Simulation summary

ordered ZnS₀.₅Se₀.₅ [R3m] | DFT-PBEsol | reciprocal of the direction-averaged inverse hole effective mass: 0.279 mₑ
Ga₄B₂N₄AsP [Cm] | DFT-PBEsol (remark: doubtful) | reciprocal of the direction-averaged inverse hole effective mass: 0.297 mₑ
LaTlSe2 [R-3m] | DFT-PBEsol | reciprocal of the direction-averaged inverse hole effective mass: 0.314 mₑ | arithmetic mean of the Voigt and Reuss shear moduli: 20.98 GPa | isotropic Young's modulus in the Voigt–Reuss–Hill (VRH) scheme: 53.68 GPa | elastic tensor component C11: 70.41 GPa | elastic tensor component C12: 23.21 GPa
C₄O₆ [P2₁/c] | HSE06+D3(BJ) (remark: doubtful) | reciprocal of the direction-averaged inverse hole effective mass: 4.681 mₑ
SrZnGe₂O₆ [R3̄] | PBEsol+D3(BJ)+U (remark: doubtful) | reciprocal of the direction-averaged inverse hole effective mass: 1.929 mₑ
Cs3Rb2AuSbP [R3m] | MS0 | reciprocal of the direction-averaged inverse hole effective mass: 1.116 mₑ
Sr2SnGeP4 [I-4] | WC | reciprocal of the direction-averaged inverse hole effective mass: 0.291 mₑ
Cs₂InBiBr₆ [Fm3̄m] | DFT-PBEsol | reciprocal of the direction-averaged inverse hole effective mass: 0.035 mₑ
Mg₆SnO₈ [Fm3̄m], -1.5% (001) biaxial strain | LAK (remark: doubtful) | reciprocal of the direction-averaged inverse hole effective mass: 1.480 mₑ
urea phase IV (CH₄N₂O) | rVV10 (remark: doubtful) | reciprocal of the direction-averaged inverse hole effective mass: 3.132 mₑ
Mg₃Cd₂S₂Te₃ [Cm] | DFT (r2SCAN) | reciprocal of the direction-averaged inverse hole effective mass: 0.548 mₑ
Sr3Ga3Ge2TaO14 [P321], +1% biaxial strain in the (0001) plane | DFT (r2SCAN) (remark: doubtful) | reciprocal of the direction-averaged inverse hole effective mass: 3.182 mₑ
MgHg₂Zn₃Te₆ [Pmm2], external pressure of 4 GPa | DFT-PBEsol | reciprocal of the direction-averaged inverse hole effective mass: 0.168 mₑ
Na₂ZnSiSe₄ [I4̄], external pressure of 2 GPa | DFT (r2SCAN) | reciprocal of the direction-averaged inverse hole effective mass: 0.543 mₑ | elastic tensor component C11: 80.16 GPa | elastic tensor component C12: 33.63 GPa | elastic tensor component C13: 34.78 GPa | elastic tensor component C33: 32.76 GPa
ZrSiO4 [Cmmm] | AM05 | reciprocal of the direction-averaged inverse hole effective mass: 1.651 mₑ
In3Al3P4As2 [P3m1], +1% biaxial strain in the (0001) plane | DFT (r2SCAN) | reciprocal of the direction-averaged inverse hole effective mass: 0.284 mₑ | ΔE vs. the undeformed cell: 2.314 meV atom⁻¹ | half-trace of the in-plane stress tensor (compression negative): 1.548 GPa
HgMg₃Se₂Te₂ [R3m] | DFT-PBEsol | reciprocal of the direction-averaged inverse hole effective mass: 0.196 mₑ
Pb₃S₂Te [C2/c] | DFT (r2SCAN) (remark: doubtful) | reciprocal of the direction-averaged inverse hole effective mass: 0.151 mₑ
AgScSe₂ [P3m1] | DFT (LDA) | reciprocal of the direction-averaged inverse hole effective mass: 0.301 mₑ
CaGa₂SiO₆ [Cc] | DFT (r2SCAN) (remark: doubtful) | reciprocal of the direction-averaged inverse hole effective mass: 6.749 mₑ
SrCaSi4O10 [P1] | DFT (r2SCAN) (remark: doubtful) | reciprocal of the direction-averaged inverse hole effective mass: 2.537 mₑ
Ca₂NbN₃ [C2/c] | DFT-PBEsol (remark: doubtful) | reciprocal of the direction-averaged inverse hole effective mass: 1.976 mₑ
MgCd6ZnS8 [P-42m], at 1 GPa | TM | reciprocal of the direction-averaged inverse hole effective mass: 0.402 mₑ
AgAlSiTe₄ [I4̄], [001] axis strained uniaxially by +0.8% | DFT (r2SCAN) | reciprocal of the direction-averaged inverse hole effective mass: 0.333 mₑ | ΔE vs. the undeformed cell: 0.165 meV atom⁻¹ | uniaxial stress (tension positive): 0.221 GPa
CdTiN₂ [I4̄2d] | DFT (LDA) | reciprocal of the direction-averaged inverse hole effective mass: 0.875 mₑ
Ca2Cu2ZnO2S2 [I4/mmm], +1.5% biaxial strain in the (100) plane | DFT-PBEsol | reciprocal of the direction-averaged inverse hole effective mass: 0.696 mₑ | ΔE vs. the undeformed cell: 3.008 meV atom⁻¹ | half-trace of the in-plane stress tensor (compression negative): 2.362 GPa
RaPtCl₆ [R3̄m] | r2SCAN+rVV10 (remark: doubtful) | reciprocal of the direction-averaged inverse hole effective mass: 2.652 mₑ
K2CdSiTe4 [I-42m] | DFT (r2SCAN) (remark: doubtful) | reciprocal of the direction-averaged inverse hole effective mass: 0.710 mₑ
HCl [Pnma] | TASK | reciprocal of the direction-averaged inverse hole effective mass: 2.567 mₑ
C₁₂H₈AgN₅O₃ [C2] | rVV10 | reciprocal of the direction-averaged inverse hole effective mass: 3.626 mₑ
rhombohedral KNbO₃, -4.5% (112̄0) biaxial strain | WC (remark: doubtful) | reciprocal of the direction-averaged inverse hole effective mass: 1.371 mₑ
C₄H₆N₆S₃ [C2/c] | DFT (LDA) | reciprocal of the direction-averaged inverse hole effective mass: 2.147 mₑ